Relaxed structures from a DFT study of the reaction H(g) + CH3* → CH2* + H2(g) (abstraction by a radical) at a surface Si atom on otherwise H-covered 4H-SiC(0001)

They can include metastable forms and reference structures, such as a clean host or a free molecule. Learned potentials proposed many of the starting structures, and made any amorphous part.

A slab (C49H25Si48, net moment 1 μB), relaxed in r2SCAN+rVV10 with the first 36 atoms held:
122
Lattice="10.6518 0 0 -5.3259 9.2247 0 0 0 25" pbc="T T F"
H 1.775 0 6
H 7.101 0 6
H -0.888 1.538 6
H 4.438 1.538 6
H 1.775 3.075 6
H 7.101 3.075 6
H -0.888 4.612 6
H 4.438 4.612 6
H -3.551 6.15 6
H 1.775 6.15 6
H -0.888 7.687 6
H 4.438 7.687 6
C 1.775 0 7.08
C 7.101 0 7.08
C -0.888 1.538 7.08
C 4.438 1.538 7.08
C 1.775 3.075 7.08
C 7.101 3.075 7.08
C -0.888 4.612 7.08
C 4.438 4.612 7.08
C -3.551 6.15 7.08
C 1.775 6.15 7.08
C -0.888 7.687 7.08
C 4.438 7.687 7.08
Si 3.551 0 7.707
Si 8.876 0 7.707
Si 0.888 1.538 7.707
Si 6.214 1.538 7.707
Si -1.775 3.075 7.707
Si 3.551 3.075 7.707
Si 0.888 4.612 7.707
Si 6.214 4.612 7.707
Si -1.775 6.15 7.707
Si 3.551 6.15 7.707
Si -4.438 7.687 7.707
Si 0.888 7.687 7.707
C 3.551 0 9.589
C 8.877 0 9.588
C 0.888 1.538 9.589
C 6.214 1.537 9.588
C -1.775 3.075 9.588
C 3.551 3.075 9.589
C 0.888 4.612 9.589
C 6.214 4.612 9.588
C -1.775 6.15 9.588
C 3.551 6.149 9.588
C -4.438 7.687 9.588
C 0.888 7.687 9.588
Si 0.001 0.001 10.222
Si 5.326 0 10.222
Si 2.663 1.538 10.224
Si 7.989 1.538 10.221
Si 0.001 3.075 10.223
Si 5.326 3.075 10.222
Si -2.662 4.613 10.221
Si 2.663 4.612 10.223
Si 0.001 6.149 10.223
Si 5.326 6.15 10.221
Si -2.662 7.687 10.222
Si 2.663 7.687 10.221
C 0 0.001 12.112
C 5.326 0 12.112
C 2.663 1.538 12.115
C 7.989 1.538 12.11
C 0.001 3.075 12.114
C 5.326 3.075 12.112
C -2.662 4.613 12.11
C 2.663 4.612 12.113
C 0.001 6.149 12.113
C 5.326 6.15 12.11
C -2.662 7.688 12.112
C 2.662 7.687 12.11
Si 3.55 0.001 12.741
Si 8.876 -0.001 12.736
Si 0.887 1.538 12.744
Si 6.214 1.538 12.738
Si -1.775 3.075 12.738
Si 3.55 3.076 12.744
Si 0.889 4.61 12.744
Si 6.215 4.612 12.736
Si 3.55 6.15 12.738
Si -1.775 6.15 12.739
Si -4.438 7.687 12.738
Si 0.887 7.687 12.739
C 3.55 0.002 14.627
C 0.885 1.538 14.631
C 6.215 1.537 14.622
C -1.775 3.075 14.623
C 3.552 3.078 14.631
C 0.89 4.61 14.631
C 6.217 4.613 14.619
C -1.775 6.151 14.623
C 3.551 6.151 14.623
C -4.438 7.686 14.622
C 0.887 7.688 14.623
C 3.549 9.222 14.619
Si 7.101 0 15.239
Si 4.441 1.538 15.244
Si 9.758 1.534 15.236
Si 7.101 3.075 15.239
Si -0.888 4.613 15.243
Si 4.444 4.616 15.237
Si -3.55 6.15 15.239
Si 1.775 6.151 15.243
Si -0.887 7.687 15.242
Si 4.439 7.688 15.239
Si -3.552 9.223 15.244
Si 1.78 3.068 15.274
H 7.104 0 16.731
H 4.459 1.53 16.735
H 9.731 1.521 16.728
H 7.099 3.077 16.731
H -0.902 4.617 16.734
H 4.469 4.634 16.728
H 7.1 6.148 16.731
H 1.779 6.166 16.734
H -0.885 7.685 16.733
H 4.438 7.691 16.73
H -3.554 9.202 16.735
C 1.799 3.032 17.115
H 1.02 2.559 17.702
H 2.584 3.495 17.703
